Simulation summary

Crystal & System & Method & Remark & Insertion energy per H into the vacancy from H2 gas, empty charge state 0, filled charge state +1, EF = CBM (negative means favourable) [eV] & Insertion energy per H into the vacancy from H2 gas, empty charge state +2, filled charge state +1, EF = CBM (negative means favourable) [eV] \\
\hline
V_O containing one H in a-InGaZnO4 & mean over 3 sites with 2 In + 1 Ga + 1 Zn around the site & HSE06 hybrid DFT & a learned potential made the glass; not checked against measurements & -0.40 & -0.58 \\